Simulation summary

- MgRuPb2O6 (C2/m): PBEsol+DMFT calculated band gap 0.00 eV
- AlB4N5 (I-4m2, #119), uniaxially strained by -2% along [110]: GW (G0W0@r2SCAN) calculated band gap 4.47 eV
- AgMgSr (P4/nmm, #129): HISS calculated band gap 0.00 eV
- RbK4AuSb2 (R-3m): r2SCAN meta-GGA calculated band gap 1.36 eV
- LaFrO2 (P63/mmc, #194): r2SCAN meta-GGA calculated band gap 3.32 eV
- ordered Sn0.25Si0.25Ge0.5 (P-4m2, #115), under an applied pressure of 2 GPa: DFT-LDA (remark: doubtful: the gap is so narrow that the bands may be crossed or inverted) calculated band gap 0.09 eV
- ZrCuSiAs-type CuCeOSe, at the lattice parameters of CeCuOTe: HSE06 hybrid DFT (remark: doubtful) calculated band gap 2.08 eV
- BiNaK2 (P63/mmc, #194), -3% (0001) biaxial strain: r2SCANh calculated band gap 0.70 eV
- MnGe2SeTe2 (P3m1, #156): r2SCAN50 (remark: not the ground state; doubtful: the k-mesh, or the interpolation on it, may be too coarse) calculated band gap 1.85 eV
- AlInSe2Te (Cm, #8), +1.6% (001) biaxial strain: HSE06+D3(BJ) (remark: doubtful: the gap is so narrow that the bands may be crossed or inverted) calculated band gap 0.08 eV
- LiSrAs (P-6m2, #187): GW (G0W0@r2SCAN) calculated band gap 1.39 eV
- AuV8 (I4/mmm, #139): DFT-LDA calculated band gap 0.00 eV